* trigonal Sn2GeSi9 (P3m1): SevenNet-l3i5 (machine-learned potential) lowest zone-center optical phonon frequency (negative if imaginary) 37.47 1/cm
* cubic V2WRu (Fm-3m), P = 3 GPa: DFT-r2SCAN lowest zone-center optical phonon frequency (negative if imaginary) 208.6 1/cm